{"formula": "Na2Rb2GeS4", "sg": "C2/c", "xc": "r2SCAN+rVV10", "nearest neighbours (Ge–S) [Å]": 2.22, "nearest neighbours (Na–S) [Å]": 2.68, "nearest neighbours (Rb–S) [Å]": 3.29}
{"formula": "RhWV6", "sg": "Cmmm", "xc": "DFT (r2SCAN)", "absorption of a small sphere in water (400 to 700 nm) [μm²/μm³]": 10, "absorption of a small sphere in water (700 to 1350 nm) [μm²/μm³]": 3.2}
{"formula": "Cd2Ba3Li2As4", "sg": "P-3m1", "xc": "r2SCAN+rVV10", "electron density of states mass [m_e]": 0.36, "effective density of conduction states at 300 K [per cm³]": 5.4e+18, "distance to the next conduction band [eV]": 0.27, "hole mass [m_e]": 0.50, "hole density of states mass [m_e]": 0.79, "effective density of valence states at 300 K [per cm³]": 1.8e+19}
{"formula": "AlPdMg2", "sg": "P63/mmc", "xc": "DFT (r2SCAN)", "shear modulus [GPa]": 45.8, "Young's modulus [GPa]": 116, "Poisson ratio": 0.26, "density [g/cm³]": 4.20, "hydrostatic bulk modulus [GPa]": 78.4, "universal anisotropy index": 0.15}
{"formula": "Rh2MoW", "sg": "Pmm2", "xc": "DFT (r2SCAN)", "colour CIELAB (L*)": 81, "colour CIELAB (a*)": 0.00, "colour CIELAB (b*)": -3, "colour CIELAB (C*)": 3}
{"formula": "AgBaAsS4", "sg": "I-4", "xc": "r2SCAN+rVV10", "gap slope with pressure [meV/GPa]": -119, "calculated gap slope with log volume [eV]": 2.67, "hydrostatic bulk modulus [GPa]": 22.5}
{"formula": "CuAsO4", "sg": "I41md", "xc": "r2SCAN shifted to the HSE06 gap", "refractive index at long wavelengths": 2.79, "electronic permittivity": 7.76, "refractive index at 589 nm": 3.55, "birefringence at long wavelengths": 0.051, "birefringence at 589 nm": 0.963, "onset of direct absorption at 1 per μm [eV]": 2.03}
{"formula": "Ag7Se", "sg": "Fm-3m", "xc": "DFT (r2SCAN)", "energy of formation [eV/atom]": 0.0}